Calculations on a surface Rh atom (bonded to 9 Rh, and to S of the adsorbate; level with the adsorbate-free surface's top heavy atom) beside reacted SF6 (split into F3S (on Rh) and 3 × F (on Rh)) on bare Rh(111) (coverage 1.01 per nm²) with PBEsol ΔSCF on r²SCAN+rVV10 geometries (remark: its lab check passed, but had no case like this; other products may be lower) yield a core-level Rh 3d5/2 binding energy (from the Fermi level, calibrated to one measured line) of 306.72 eV and a core-level Rh 3d5/2 binding-energy shift (relative to the substrate's own line) of -0.50 eV.